LaIrGe [P4/nmm] by PET-OMat-S (machine-learned potential) => elastic constant C44 27.48 GPa, Poisson's ratio (Hill average) 0.231, longitudinal speed of sound in a polycrystal 3.495 km/s, transverse speed of sound in a polycrystal 2.067 km/s, elastic Debye temperature 241.7 K